Crystal; Space group; System; Method; Remark; Result
monoclinic SrY2F8 (001); C2, No. 5; d_slab = 10.3 Å; DFT-r2SCAN; -; E_vac − E_CBM 1.13 eV
cubic LaYCu2 (110); Fm-3m, No. 225; d_slab = 7.5 Å; DFT-PBEsol; -; workfunction 3.06 eV
chalcopyrite CdGeAs2; I-42d; Na substituting for Ge, 1 in 8; DFT-PBEsol; -; substitution energy E_sub 1.99 eV
tetragonal Rb5RhSeO2; P4/mmm, No. 123; neutral rubidium monovacancy (V_{Rb}) (13-fold site), 36 atoms per supercell; DFT-r2SCAN; -; largest displacement of a host atom 0.713 Å
Al6AsN5; P31m; -; PBE0; -; median optical transition energy 8.978 eV
MgAgAs-type TiPtGe; -; ruthenium at the germanium position (Ru_{Ge}), 1 in every 8 substituted; DFT (LDA); doubtful: it includes the strain energy of another functional's geometry; substitution energy E_sub 4.14 eV
Hf2VIn; P4/mmm; Ta substituting for V, 1 in 8; DFT-HSE06; -; density of states N(E) averaged over approximately EF ± 0.4 eV 0.730 states/eV per atom
MgZrCo; Cmcm; (110) surface, 12.4 Å film; DFT-PBEsol; -; density of states N(E) averaged over approximately EF ± 0.2 eV 0.842 states/eV per atom
monoclinic TaNbMoP3 (010); Cm, No. 8; d_slab = 8.2 Å; AM05; -; workfunction 3.96 eV
orthorhombic Ti3MoSi4; Cmc21, No. 36; neutral titanium on the molybdenum site (Ti_{Mo}), 32 atoms per supercell; MS-PBEl; -; density of states N(E) averaged over approximately EF ± 0.4 eV 0.515 states/eV per atom
hexagonal Hf4GaGeC2; P-6m2, No. 187; silicon at the carbon position (Si_{C}), 1 in every 8 substituted; r²SCAN+SOC; -; density of states N(E) averaged over approximately EF ± 0.4 eV 0.326 states/eV per atom
tetragonal SrCa3Au4; P4/mmm, No. 123; neutral calcium self-interstitial (Ca_{i}), 32 atoms per supercell, pure elements as reference; DFT-HSE06; doubtful: it includes the strain energy of another functional's geometry; formation energy E_f 3.07 eV
Ta2AuAl; I4/mmm; (100) surface, 9.7 Å film; DFT (LDA); -; density of states N(E) averaged over approximately EF ± 0.2 eV 0.729 states/eV per atom
tetragonal LaCoIrGe2 (100); I-4m2, No. 119; d_slab = 6.1 Å; DFT-r2SCAN; -; workfunction 3.77 eV
hexagonal ZrPd2Sb (10-10); P63/mmc, No. 194; d_slab = 7.7 Å; DFT-PBEsol; -; density of states N(E) averaged over approximately EF ± 0.2 eV 0.536 states/eV per atom
hexagonal MoTe2; -; titanium at the molybdenum position (Ti_{Mo}), 1 in every 8 substituted; r²SCAN+rVV10; -; "lattice parameter a 3.568 Å; lattice constant c 14.06 Å; ⟨dNN⟩ (dopant site, 6-fold coordination) 2.718 Å; per-atom volume change ΔV/V0 0.595 %"
Mn3O4; I41/a; neutral Mn vacancy (site 2 of 2), 28-atom cell, O-rich; DFT-HSE06; doubtful: it includes the strain energy of another functional's geometry; formation energy E_f 0.71 eV
rhombohedral BiSbSeTe2; R3m, No. 160; two-dimensional crystal, 1 ML; DFT-HSE06; -; computed smallest direct gap 1.339 eV
orthorhombic KLiBr2 (010); Cmcm, No. 63; d_slab = 14.5 Å; DFT-HSE06; -; E_vac − E_CBM 2.19 eV
MnFe4PtNi2; Cm; (010) surface, 4.1 Å film; DFT-PBEsol; -; workfunction 4.37 eV
trigonal HgBr2; P-3m1, No. 164; two-dimensional crystal, 4 ML; r²SCAN+rVV10; -; ionization potential (IP) 7.28 eV
orthorhombic Ti3Co2IrRh3Al3; Imm2, No. 44; -; DFT-PBEsol; -; formation energy -0.85 eV per atom
hexagonal CrRh2 (10-10); P-62m, No. 189; d_slab = 6.1 Å; DFT-PBEsol; -; specific surface energy 2.77 J/m^2
Zn7S6Se; Cm; neutral S vacancy (site 5 of 6), 28-atom cell, from the pure elements; DFT-PBEsol; -; formation energy E_f 3.75 eV
tetragonal Hf5Ru4Zn (101); P4/mmm, No. 123; d_slab = 12.6 Å; DFT-HSE06; -; computed bandgap energy 0.00 eV
MgYAu2; P63/mmc; In substituting for Mg, 1 in 8; DFT-r2SCAN; -; density of states N(E) averaged over approximately EF ± 0.4 eV 0.495 states/eV per atom
orthorhombic Nb2Ru; Fmmm, No. 69; -; optB86b-vdW; doubtful: the average over energy may be far from the value at the Fermi level itself, and can even change the other way; density of states N(E) averaged over approximately EF ± 0.4 eV 0.916 states/eV per atom
LaCo4B4; P42/n; (001) surface, 7.5 Å film; DFT-r2SCAN; -; density of states N(E) averaged over approximately EF ± 0.2 eV 0.585 states/eV per atom
Ti2Co; Fd-3m; Zr substituting for Ti (6-fold site), 1 in 16; DFT-PBEsol; -; density of states N(E) averaged over approximately EF ± 0.4 eV 1.145 states/eV per atom
MgNb2Rh3; P4/mmm; -; PET-OMAD-S (machine-learned potential); without LO-TO splitting; maximum zone-center phonon frequency (no LO-TO splitting) 290 1/cm
hexagonal Ca3STe2 (10-10); P63/mmc, No. 194; d_slab = 3.7 Å; DFT (LDA); doubtful: it includes the strain energy of another functional's geometry; specific surface energy 0.76 J/m^2
trigonal NaCrSe2; P-3m1, No. 164; manganese at the chromium position (Mn_{Cr}), 1 in every 9 substituted; DFT-PBEsol; -; substitution energy E_sub 0.56 eV